| Crystal | Space group | Case | Method | Remark | Result |
|---|---|---|---|---|---|
| Mo-Fe-Ir compound MoFeIr6 | P4/mmm, no. 123 | Nb-on-Mo substitution, substitution level 1/4 | LDA | not the ground state | density of states within about 0.4 eV of the Fermi level 0.909 states/eV per atom; spin polarisation near the Fermi level -0.68 %; net spin moment of the cell 12.28 μB; largest spin moment on one atom 2.572 μB |
| Mg-Y-Rh compound MgYRh | P31m, no. 157 | Hf-on-Y substitution, substitution level 1/9 | LDA | - | density of states within about 0.4 eV of the Fermi level 0.579 states/eV per atom |
| Sr-Au-Ga compound Sr2Au3Ga | Pmm2, no. 25 | neutral vacancy on the Au sublattice (next to 1 Au and 2 Ga), simulation box of 24 atoms | PBEsol | - | density of states within about 0.4 eV of the Fermi level 0.517 states/eV per atom |
| Ca-Mg-Ni compound Ca2MgNi2 | P4/mbm, no. 127 | - | HSE06 | - | density of states within about 0.4 eV of the Fermi level 0.469 states/eV per atom |
| W2RhCo | I4/mmm | - | r2SCAN+rVV10 | - | density of states within about 0.4 eV of the Fermi level 0.532 states/eV per atom |
| Sr2Mg2SiGe | P4mm | neutral Mg vacancy, 24-atom cell | MVS | - | density of states within about 0.4 eV of the Fermi level 0.329 states/eV per atom |
| Ti4TaNb3C8 (titanium tantalum niobium carbide) | C2/m, no. 12 | neutral Ta on the Ti site (site 1 of 2), simulation box of 48 atoms | HSE06 | - | density of states within about 0.4 eV of the Fermi level 0.255 states/eV per atom |
| L12 Fe3Ga | Pm-3m, no. 221 | Hg-on-Ga substitution, doped with 25% mercury | r2SCAN+SOC | - | density of states within about 0.4 eV of the Fermi level 0.602 states/eV per atom; net spin moment of the cell 30.21 μB; largest spin moment on one atom 2.640 μB; largest orbital moment on one atom, in size 0.050 μB |
| Zr4AuN3 (zirconium gold nitride) | P63/mmc, no. 194 | F-on-N substitution (site 2 of 2), substitution level 1/18 | r2SCAN | - | density of states within about 0.4 eV of the Fermi level 0.397 states/eV per atom |
| Y2ZrN3 | I4/mmm | neutral Zr vacancy, 30-atom cell | PBEsol | - | density of states within about 0.4 eV of the Fermi level 0.109 states/eV per atom |
| Ba-Rh-In compound BaRh2In9 | P6/mmm, no. 191 | Cd-on-In substitution (10-fold site), substitution level 1/18 | HSE06 | - | density of states within about 0.4 eV of the Fermi level 0.204 states/eV per atom |
| Au7In3 | P-3c1 | - | LDA | - | density of states within about 0.4 eV of the Fermi level 0.258 states/eV per atom |